DFT results

Cl4 Li1 Tl1 in C2/m, neutral interstitial Li (Li$_\text{i}$), 36-atom cell, μ$_i$ = μ$_i$(pure element) by LDA (remark: doubtful: it includes the strain energy of another functional's geometry) -> energy of formation -2.59 eV
ordered AlAs$_{0.25}$Sb$_{0.75}$ in I$\bar{4}$2m, neutral vacancy on the Sb sublattice (V$_\text{Sb}$) (site 3 of 3), 32-atom cell, μ$_i$ = μ$_i$(pure element) by LDA (remark: doubtful: it includes the strain energy of another functional's geometry) -> energy of formation 3.80 eV
ordered Sn$_{0.375}$Ge$_{0.25}$Si$_{0.375}$ in Pmm2, neutral Cu in an interstitial position (Cu$_\text{i}$), 32-atom cell, μ$_i$ = μ$_i$(pure element) by r2SCAN -> energy of formation 1.54 eV
Al1 Ga4 In1 Sb6 in Cm, neutral vacancy on the Sb sublattice (V$_\text{Sb}$) (site 1 of 4), 36-atom cell, μ$_i$ = μ$_i$(pure element) by HSE06 (remark: doubtful: it includes the strain energy of another functional's geometry) -> energy of formation 3.00 eV
As3 Ga2 In2 P1 in C2, neutral vacancy on the Ga sublattice (V$_\text{Ga}$), 32-atom cell, μ$_i$ = μ$_i$(pure element) by HSE06 (remark: doubtful: it includes the strain energy of another functional's geometry) -> energy of formation 4.49 eV
Al7 Cu1 Ni1 Pt3 in Amm2, neutral vacancy on the Pt sublattice (V$_\text{Pt}$) (next to 7 Al and 1 Ni), 24-atom cell, μ$_i$ = μ$_i$(pure element) by HSE06 (remark: doubtful: it includes the strain energy of another functional's geometry) -> energy of formation 3.66 eV
In4 Pd5 Sc1 in P4/mmm, neutral vacancy on the Pd sublattice (V$_\text{Pd}$) (site 1 of 3), 40-atom cell, μ$_i$ = μ$_i$(pure element) by r2SCAN -> energy of formation 0.93 eV
Ga1 Ni14 V1 in P4/mmm, neutral vacancy on the Ni sublattice (v$_\text{Ni}$) (site 5 of 5), 32-atom cell, μ$_i$ = μ$_i$(pure element) by PBEsol -> energy of formation 1.72 eV
TaCuAl2 in P4/mmm, neutral Al vacancy, 32-atom cell, from the pure elements by PBEsol -> energy of formation 2.47 eV
Pd4 Sb4 Zr3 in P1, neutral vacancy on the Zr sublattice (V$_\text{Zr}$) (8-fold site), 33-atom cell, μ$_i$ = μ$_i$(pure element) by r²SCAN+SOC (remark: doubtful: it includes the strain energy of another functional's geometry) -> energy of formation 2.42 eV
Cu1 S2 in R$\bar{3}$m, neutral vacancy on the Cu sublattice (V$_\text{Cu}$), supercell size: 24 atoms, chemical potential limit: Cu-rich by PET-OMAD-S (machine-learned potential) -> energy of formation 0.84 eV
Cu1 Ga1 Se4 Sn1 in I$\bar{4}$, neutral Cu-on-Ga antisite (Cu$_\text{Ga}$), 35-atom cell, μ$_i$ = μ$_i$(pure element) by PET-OMAD-S (machine-learned potential) -> energy of formation 1.63 eV
Ag2CuSnS4 in I-4, neutral Sn interstitial, 32-atom cell, from the pure elements by PBEsol -> energy of formation 0.42 eV
Ca1 In1 La1 Sn1 in F$\bar{4}$3m, neutral Sn-on-Ca antisite (Sn$_\text{Ca}$), 32-atom cell, μ$_i$ = μ$_i$(pure element) by r2SCAN (remark: doubtful) -> energy of formation 1.13 eV
F6 In1 Li2 Na1 in R3, neutral vacancy on the Li sublattice (V$_\text{Li}$) (site 2 of 2), 40-atom cell, μ$_i$ = μ$_i$(pure element) by AM05 (remark: doubtful: it includes the strain energy of another functional's geometry) -> energy of formation 7.03 eV
Cu8 Pd1 Sc3 in P3m1, neutral vacancy on the Sc sublattice (V$_\text{Sc}$) (next to 12 Cu, 1 Pd and 3 Sc), 36-atom cell, μ$_i$ = μ$_i$(pure element) by HSE06 (remark: doubtful: it includes the strain energy of another functional's geometry) -> energy of formation 2.19 eV